{"compound": "hydroxylated (-111)-oriented monoclinic HfO2 surface with 2.3 × 10¹⁴ terminal and 2.3 × 10¹⁴ bridging OH per cm²", "system": "band of the bend of OH bonded to two Hf (the higher in wavenumber of 2 such; one mode per cell) at the reacting site after the step O-H* + MoF6 → O-MoF5* + HF, slab model with a cell area of 1.3 nm²", "method": "PBEsol", "remark": "not checked against measurements; other bonds also changed, which the equation doesn't show; the product may have lower forms; rough, from few k-points", "infrared intensity (per cell, summed over both in-plane directions) [km/mol]": 94}
{"compound": "amorphous ternary oxide containing gallium and zinc in a mole ratio of 1 to 1", "system": "Zn atom (neighbours O at 1.90, 1.91 and 1.94 Å; nearest metal Zn at 2.83 Å), melt-quench model no. 5, without defects", "method": "HSE06 ΔSCF on r²SCAN geometries", "remark": "not checked against measurements; a learned potential made the glass", "core-level Zn 2p binding-energy shift (relative to its element's mean in the defect-free film) [eV]": 0.73}
{"compound": "amorphous Ga2O3 (a-Ga2O3)", "system": "O atom (bonded to 3 Ga; 3.40 Å from the defect) at an O vacancy holding two H (charge +2; as one H on metal and a hydroxyl; the missing O was bonded to 3 Ga; nearest metals Ga at 1.9 Å, Ga at 2.3 Å, Ga at 2.5 Å, Ga at 2.7 Å and Ga at 2.9 Å)", "method": "r2SCAN", "remark": "such values missed their lab check; a learned potential made the glass", "quadrupole coupling C_Q of ¹⁷O [MHz]": 5.31, "field-gradient asymmetry η": 0.80}
{"compound": "the aqueous reaction HF + GeH(OH)(SiH3)2 → H2O + GeHF(SiH3)2", "system": "undissociated molecules at 1 mol/L in pure water, no explicit solvent", "method": "ωB97M-V/C-PCM//B3LYP-D4", "remark": "checked against only a few measurements", "Gibbs energy of reaction at 25 °C [kJ/mol]": -30.6}